Calculated properties

DFT-r2SCAN run on (010) CsCO₂N₆ surface (space group #14), O-terminated, with CsN beneath, from the bulk band edges finished: ionization energy = 6.44 eV
r²SCAN+rVV10 run on (001) SrAu₂F₁₂ surface (space group #115), F-terminated, with AuF₄ beneath, from the bulk band edges finished: ionization energy = 10.15 eV
DFT-HSE06 run on (10-12) CaMg₂As₂ surface (space group #164), As-terminated, with Mg beneath, from the bulk band edges finished: ionization energy = 4.71 eV
DFT-HSE06 run on FePS (space group P21/c), (001) surface, ending in P over S, from the bulk band edges finished: ionization energy = 5.95 eV
r²SCAN+U+rVV10 run on C4H6MnO6 (space group P212121), (010) surface, ending in H over HO, O, H (out of C2H), half a plane of H, 2 C (out of C2H) and O, from the bulk band edges finished: ionization energy = 6.39 eV
DFT-r2SCAN run on (210) luzonite-type In₀.₂₅Ga₀.₇₅P surface, P-terminated, with InGa beneath, from the bulk band edges finished: ionization energy = 5.00 eV
r²SCAN+rVV10 run on (10-10) SrCa₈Sb₆ surface (space group #148), SrCa₈Sb₆-terminated, with SrCa₈Sb₆ beneath, from the bulk band edges finished: ionization energy = 3.93 eV
r²SCAN+rVV10 run on (01-120) ordered Cd₀.₈Zn₀.₂Se surface (space group #160), Cd₄ZnSe₅-terminated, with Cd₄ZnSe₅ beneath, from the bulk band edges finished: ionization energy = 5.97 eV